First-principles data

[PET-OMat-S (machine-learned potential)] ScHf3 (P63/mmc), Ti substituting for Sc, 1 in 6: substitution energy = 0.17 eV